First-principles data

Compound  Symmetry  Case  Theory  Largest lasting moment of a d shell in the paramagnet [μB]  Largest instantaneous moment of a d shell [μB]  Mass enhancement of the quasiparticles
NbAu2  P6/mmm  +2% biaxial strain in the (0001) plane  PBEsol+DMFT  0.105  1.776  1.125
perovskite Ti3AlN  -  -  PBEsol+DMFT  0.216  1.607  1.250